Computed values

Within harmonic transition-state theory on RPBE//rev-vdW-DF2, the reaction Cu(Me-amd)* → Cu* + Me-amd* on Al-terminated θ-CuAl2(001) precovered with 15.7 Al per nm² (1.46 nm² cell, Me-amd: N,N'-dimethylacetamidinate) (remark: the surface itself rearranges; an adsorbed state may be short-lived; may be too fast, as any rise to the separated fragments isn't counted) is found to have a log10(k_1/s⁻¹), forward step, T = 200 °C of 7.6, a log10(k_1/s⁻¹), forward step, T = 300 °C of 8.5 and a log10(k_1/s⁻¹), forward step, T = 400 °C of 9.1. Within LAK with a full core hole on r2SCAN geometries, an O atom (neighbours Ga at 1.97 Å (which has 4 O), Ga at 1.98 Å (4 O), Zn at 1.99 Å (4 O), In at 2.31 Å (5 O); 1.99 Å from the defect) at an O vacancy (charge +2; the missing O was bonded to 1 Ga and 3 Zn; nearest metals Zn at 1.7 Å, Zn at 2.4 Å, Ga at 2.4 Å, Zn at 3.0 Å and Ga at 3.3 Å) in a-InGaZnO (In:Ga:Zn = 1:1:2) (1 eV broadening, energy scale calibrated to ZnO's measured peak) (remark: such values missed their lab check; a learned potential made the glass; includes a lasting rearrangement of the glass) is found to have an oxygen K-edge XAS onset (0.25 Mb cross-section threshold) of 531.89 eV, an O K-edge XAS intensity-weighted average energy (IWAE, 528–548 eV) of 538.80 eV, a position of the 1st of 4 absorption peaks at the O K edge of 534.2 eV, an O K-edge photoabsorption peak location (no. 2 of 4) of 538.1 eV, a position of the 3rd of 4 oxygen K-edge X-ray absorption peaks of 541.8 eV and a photon energy of the 4th of 4 absorption maxima at the oxygen K edge of 545.3 eV. H adsorbed on Al/Ru-terminated RuAl(110) (1.3 H atoms/nm², most stable site) was studied in rev-vdW-DF2, where its largest shift in a host atom's position equals 0.06 Å and its elastic energy of the host crystal equals 0.03 eV. Within r2SCAN on r2SCAN+rVV10 geometries, a C atom (in CHNiO2; bonded to H, 2 O and Ni) of the adsorbed product of the step O-Ni(C5H5)* + HCOOH → O-Ni(O2CH)* + CpH (earlier: NiCp2 binds at O-H and loses Cp as CpH) on α-cristobalite SiO2(101) slab with single (Q3) silanols at a coverage of 4.9 nm⁻² (coverage 0.61 per nm²) (remark: the product may have lower forms) is found to have a ground-state partial charge on C from Bader analysis of 1.66 e. Within r2SCAN+rVV10, Pca2₁ HfO2 with 12.5% Ti on the cation sites ((111) film at -2% biaxial strain, one quasi-random Hf28Ti4O64 cell, uniform polarization reversal with oxygen crossing the cation planes, through Pbcm) is found to have a mean distance moved by the anions relative to the cations of 0.650 Å and a path-averaged effective charge of an anion of -2.03 e. Within HSE06 ΔSCF on r2SCAN geometries, an O atom (neighbours Ga at 1.84 Å (which has 4 O), Ga at 1.84 Å (4 O), In at 2.26 Å (6 O)) in In-Ga-O in the amorphous phase (In:Ga at. ratio 1:5) (defect-free, quenched sample 3) (remark: not checked against measurements; a learned potential made the glass) is found to have a ΔBE(O 1s) relative to the O mean in the defect-free film of -0.08 eV. Within r2SCAN with HSE06 band edges + a polaron self-interaction correction, Bi on Ba's site in rhombohedral BaTiO3 (R3m) is found to have a zero-phonon line for hole capture in charge state 0 of 3.48 eV, a reorganization energy for hole capture by the q = 0 defect of 0.48 eV, an avg. phonon energy (h⁺ capture at q = 0) of 83 meV, a lower bound on the Huang–Rhys factor S for hole capture in charge state 0 of 5.8, a classical energy barrier for hole capture by multiphonon emission at charge 0 of 4.66 eV and a spectral width of the emission at room temperature (h⁺ capture, initial q = 0) of 0.49 eV. Within HSE06 on r2SCAN geometries, an O atom (bonded to 1 In and 2 Ga at 1.82 to 2.15 Å) in a-InGaZnO (In:Ga:Zn = 1:3:2) (defect-free, quenched sample 6) (remark: such values missed their lab check; a learned potential made the glass) is found to have a ¹⁷O quadrupolar coupling constant C_Q of 4.46 MHz. the reaction Al(N(CH3)2)3* + ZrCpCl3* → Al(N(CH3)2)3Cl* + ZrCpCl2* on Al-terminated D023-ZrAl3(110) was studied in r2SCAN+rVV10//rev-vdW-DF2 (remark: this method puts whole depositions too far uphill), where its energy change of the surface reaction, each species adsorbed on its own equals -0.13 eV. Within r2SCAN+rVV10, the etch step (*Ge)GeCl3 + *Si-Cl → *Ge-*Si + GeCl4(g), where the two that stay were already bonded before the step (GeCl4 leaving, with a neighbour's Cl; once the site has reacted with 2 HCl) on Si0.5Ge0.5(100)(2×1) with two Cl per dimer (one on each atom) (at the Ge that starts bonded to Cl at 2.15, Cl at 2.15, Cl at 2.16 and Ge at 2.49 Å, whose 2.49 Å bond breaks, 1.22 nm² cell) (remark: includes the strain of a crowded layer; one random arrangement of the alloy; so low a frequency is only rough) is found to have a lower bound on the wavenumber of the unstable (imaginary) mode at the TS of 159 1/cm. Within harmonic transition-state theory on r2SCAN+rVV10//rev-vdW-DF2, the reaction CH3CH2CHC* → CH3CHCHC* + H* on Pt(111) (remark: the same calculation in rev-vdW-DF2 missed its lab check on barriers) is found to have a log10(k_1/s⁻¹), forward step, T = 200 °C of 5.1, a log10(k_1/s⁻¹), forward step, T = 300 °C of 6.6, a log10(k_1/s⁻¹), forward step, T = 400 °C of 7.6 and a log10 of the reverse rate constant in s⁻¹ at 300 °C, per site at unit coverages of 5.3. Pca2₁ ZrO2 with 12.5% Ce on the cation sites ((001) film at +2% biaxial strain, one quasi-random Zr28Ce4O64 cell, uniform polarization reversal with oxygen crossing the cation planes, through Pbcm) was studied in HSE06 on r2SCAN+rVV10 geometries, where its calculated band gap (at the transition state) equals 3.47 eV. Within HSE, B on C's site next to N on C's site in C (Fd-3m) (charge -1, spin 1/2, about Cs symmetry, nucleus: C with 4 C at 1.53 to 1.54 Å, 3.74 Å from the atom with the most spin, mean of 2 alike) is found to have a smallest-magnitude principal value of the ¹³C hyperfine tensor of 11.8 MHz, an intermediate-magnitude principal value of the ¹³C hyperfine tensor of 12.0 MHz, a largest-magnitude principal value of the ¹³C hyperfine tensor of 15.0 MHz and a core polarisation term of the ¹³C isotropic HFCC of -0.63 MHz. polar orthorhombic (Pca21) HfO2 with Gd on 12.5% of the cation sites and compensating vacancies on 3.12% of the O sites ((111) film at -2% biaxial strain, one quasi-random Hf28Gd4O62 cell, lowest unconstrained path found for polarization reversal in 32 formula units) was studied in GGA-PBEsol (remark: not checked against measurements), where its switching barrier E_b equals 50.3 meV per formula unit. the aqueous cleavage of the Si-N bond of SiF3-NHSiH3 (a cluster model of silicon nitride) by HF (2 further explicit waters, etchant at 1 mol/L, associative path) was studied in r2SCAN-D4/SMD//B3LYP-D4 (remark: this method missed its lab check; the change with temperature is unreliable; rough, as its top isn't a saddle; ωB97M-V's Si-N barriers are far below those from measured etch rates), where its log10(k_Eyring/s⁻¹) per bond at 80 °C with 1 mol/L etchant equals 6.9. An N atom (bonded to 4 Ga at 1.88 to 2.04 Å; 1.9 Å from the defect's centre; 1.5 Å into the GaN from the interface at the Ga face (0001) of GaN) at a Ga dangling bond (backed by three N) (charge +1; 1.2 Å into the GaN from the interface at the Ga face (0001) of GaN) in a stack of HfO2/GaN(0001) stack was studied in HSE06 ΔSCF (remark: atoms' shifts narrowly missed their lab check; one small model of the interface), where its N 1s core-level shift relative to the same atom in the defect-free structure equals 0.79 eV.